DFT results

Compound	Case	Theory	Remark	Result
the reaction SiH3N(CH3)2* → N(CH3)2* + SiH3* on Ni/Si-terminated NiSi(111) precovered with 6.9 Cl per nm²	1.16 nm² cell	harmonic transition-state theory on RPBE//rev-vdW-DF2	the layer rearranges into a higher form than its reference, and a lower one may exist; only an estimate, as no saddle converged; may be too fast, as any rise to the separated fragments isn't counted	log10 of the reaction probability per collision from the gas (300 °C, if the layer doesn't block it) -28.8
surface reaction Ni(CH₂CHCH₂)₂(ads) → Ni(CH₂CHCH₂)(CH₂CHCH)(ads) + H(ads) on Al/Ni-terminated NiAl(110) initially covered with CH₂CHCH₂ at 2.1 per nm²	lateral cell area: 0.94 nm²	harmonic transition-state theory on rev-vdW-DF2	this method missed its lab check on clean surfaces' barriers; any barrier to entering the layer is left out; may be too fast, as any rise to the separated fragments isn't counted	log10 of the reaction probability per collision from the gas (300 °C, if the layer doesn't block it) -2.5
the reaction Mo(N(CH3)2)4* → Mo(CH3NCH2)(N(CH3)2)3* + H* on Mo(321) precovered with 6.6 CO per nm²	1.67 nm² cell	harmonic transition-state theory on r2SCAN+rVV10//rev-vdW-DF2	the same calculation in rev-vdW-DF2 missed its lab check on clean surfaces' barriers; may be too fast, as any rise to the separated fragments isn't counted	log10 of the reaction probability per collision from the gas (300 °C, if the layer doesn't block it) 0.0
Ru(acac)3(ads) → Ru(CH₃C(O)CHC(CH₂)O)(acac)2(ads) + H(ads) on CH₃-precovered Ru(0001) (5.0 CH₃/nm²)	1.59 nm² cell, acac: acetylacetonate	harmonic transition-state theory on RPBE//rev-vdW-DF2	any barrier to entering the layer is left out; may be too fast, as any rise to the separated fragments isn't counted	log10 of the reaction probability per collision from the gas (300 °C, if the layer doesn't block it) -40.3
the reaction RhH(CO)4* → RhH(CO)3* + CO* on Rh(111) precovered with 9.9 H per nm²	1.01 nm² cell	harmonic transition-state theory on RPBE//rev-vdW-DF2	may be too fast, as any rise to the separated fragments isn't counted	log10 of the reaction probability per collision from the gas (300 °C, if the layer doesn't block it) 0.0
elementary step SiCl₄* → SiCl₃* + Cl* on the Co/Si-terminated CoSi(100) surface precovered by 0.6 iPr-dad nm⁻²	1.56 nm² cell, iPr-dad: 1,4-diisopropyl-1,4-diazabutadiene	harmonic transition-state theory on RPBE//rev-vdW-DF2	any barrier to entering the layer is left out; DFT didn't follow the whole path; may be too fast, as any rise to the separated fragments isn't counted	log10 of the reaction probability per collision from the gas (300 °C, if the layer doesn't block it) -12.7
the reaction CoCp(CO)2* → CoCp(CO)* + CO* on Si-terminated CoSi2(111) precovered with 6.1 Co per nm²	1.49 nm² cell	harmonic transition-state theory on rev-vdW-DF2	this method missed its lab check on clean surfaces' barriers; may be too fast, as any rise to the separated fragments isn't counted	log10 of the reaction probability per collision from the gas (300 °C) 0.0
reaction Pt(CH3)3(Cp)* → Pt(CH3)2(Cp)* + CH3* on Si-terminated PtSi(011) (axes b < a < c) precovered with 2.5 H per nm²	lateral cell area: 1.58 nm²	harmonic transition-state theory on optB88-vdW//rev-vdW-DF2	the same calculation in rev-vdW-DF2 missed its lab check on clean surfaces' barriers; any barrier to entering the layer is left out; only an estimate, as no saddle converged; may be too fast, as any rise to the separated fragments isn't counted	log10 of the reaction probability per collision from the gas (300 °C, if the layer doesn't block it) -1.1
reaction Al(C2H5)3* → Al(C2H5)2* + C2H5* on Al-terminated θ-CuAl2(001) precovered with 2.2 Me-amd per nm²	1.83 nm² cell, Me-amd: N,N'-dimethylacetamidinate	harmonic transition-state theory on rev-vdW-DF2	this method missed its lab check on clean surfaces' barriers; the layer has a lower arrangement that the search missed; the barrier may be too high, as the path starts above the reactants' lowest state; the saddle has no imaginary mode on a rigid slab; the layer rearranges into a higher form than its reference, and a lower one may exist; may be too fast, as any rise to the separated fragments isn't counted	log10 of the reaction probability per collision from the gas (300 °C, if the layer doesn't block it) -2.1
the reaction SiH3Cl* → SiH2Cl* + H* on Si-terminated NbSi2(10-12) precovered with 7.8 CH3 per nm²	1.53 nm² cell	harmonic transition-state theory on RPBE//rev-vdW-DF2	the surface itself rearranges; the layer rearranges into a higher form than its reference, and a lower one may exist; may include a further rebuilding of the surface; any barrier to entering the layer is left out	log10 of the reaction probability per collision from the gas (300 °C, if the layer doesn't block it) -10.3
SiH₃Cl* dissociation to SiH₂Cl* + H* on the (112) face of Si-terminated tetragonal MoSi₂ carrying 4.0 PF₃ per nm²	lateral cell area: 1.24 nm²	harmonic transition-state theory on r2SCAN+rVV10//rev-vdW-DF2	the same calculation in rev-vdW-DF2 missed its lab check on clean surfaces' barriers; the layer has a lower arrangement that the search missed; the search may have missed a lower arrangement of the layer	log10 of the reaction probability per collision from the gas (300 °C, if the layer doesn't block it) -3.7
the reaction AlH3(N(CH3)3)* → AlH2(N(CH3)3)* + H* on Al-terminated Al3Ta(110) precovered with 8.6 CH3O per nm²	1.4 nm² cell	harmonic transition-state theory on optB88-vdW//rev-vdW-DF2	the same calculation in rev-vdW-DF2 missed its lab check on clean surfaces' barriers; the layer has a lower arrangement that the search missed; the surface itself rearranges; the layer rearranges into a higher form than its reference, and a lower one may exist; any barrier to entering the layer is left out; only an estimate, as no saddle converged; may be too fast, as any rise to the separated fragments isn't counted	log10 of the reaction probability per collision from the gas (300 °C, if the layer doesn't block it) -6.1
bond scission in MoO₂Cl₂* yielding MoO₂Cl* + Cl* on Si-terminated Mo₃Si(110) after adsorption of an additional 8.9 Si atoms nm⁻²	lateral cell area: 1.35 nm²	harmonic transition-state theory on r2SCAN+rVV10//rev-vdW-DF2	the same calculation in rev-vdW-DF2 missed its lab check on clean surfaces' barriers; no saddle, as the path falls straight to the products; may be too fast, as any rise to the separated fragments isn't counted	log10 of the reaction probability per collision from the gas (300 °C) 0.0
surface reaction H₂O(ads) → OH(ads) + H(ads) on Ir(211) precovered with 1.6 ethylcyclopentadienyl groups per nm²	lateral cell area: 1.82 nm²	harmonic transition-state theory on rev-vdW-DF2	this method missed its lab check on clean surfaces' barriers; any barrier to entering the layer is left out	log10 of the reaction probability per collision from the gas (300 °C, if the layer doesn't block it) -0.6
SiH₂Cl₂* dissociation into SiH₂Cl* and Cl* on Si-terminated TaSi₂(10-12) with 17.7 preadsorbed Ta atoms per nm²	lateral cell area: 1.53 nm²	harmonic transition-state theory on rev-vdW-DF2	this method missed its lab check on clean surfaces' barriers; the layer has a lower arrangement that the search missed; the surface itself rearranges; further bonds break past the saddle	log10 of the reaction probability per collision from the gas (300 °C) 0.0